Calculated properties

With r2SCAN, from the optical spectrum, we obtain for BaNi2Si2 (space group Cmcm) an intraband plasma frequency of 3.21 eV.
With DFT-r2SCAN, we obtain for Al3BS6 (space group P1) an enthalpy of formation of -1.01 eV/atom.
Calculations on Rb2Cd2Si2O7 (space group P-31m) with DFT-r2SCAN yield an electron effective mass m* of 0.41 mₑ.
With DFT-r2SCAN, we obtain for La3MgAlS7 (space group P63) a reflectivity at 58.4 nm (TDDFT) of 5.3 %, a reflectivity at 30.4 nm (TDDFT) of 0.58 %, a TDDFT absorption depth at 58.4 nm of 13.0 nm, a TDDFT absorption depth at 30.4 nm of 83.0 nm and an α⁻¹(30.4 nm)/α⁻¹(58.4 nm) of 6.4.